compound	case	method	remark	result
m-HfO2 (-111) slab in vacuum (P21/c, 6 cation layers)	Al-doped in the first subsurface cation layer, 2 Al on Hf sites and 1 oxygen vacancy per 44 Å², unpassivated	LDA on r2SCAN+rVV10 geometries	not checked against measurements	solution energy (taking up corundum and giving off monoclinic HfO2) 1.170 eV per Al; change on doping in the vacuum-level step (face near the dopants minus far face) -0.27 eV
a free-standing (101) film of 6 cation layers cut from tetragonal (P42/nmc) ZrO2	indexed on a 3.6 × 3.6 × 5.2 Å cell, bare, doped with 2 Al for Zr and 1 O vacancy per 45 Å² cell, dopants in the outermost cation layer	PBEsol on r2SCAN+rVV10 geometries	not checked against measurements	solution energy (taking up corundum and giving off monoclinic ZrO2) 0.593 eV per Al; change on doping in the vacuum-level step (face near the dopants minus far face) 0.06 eV